CdSeO3·H2O (space group Pnma) was studied in r2SCAN+rVV10, where its E_f equals -1.12 eV per atom.